1. C₅H₅NO₃S in P2₁/c: HSE06+D3 shortest distance from O to its first shell of neighbours 1.438 Å, longest distance from O to its first shell of neighbours 1.453 Å
2. HfNb3C2P2 in P3m1: PBEsol formation energy -0.99 eV/atom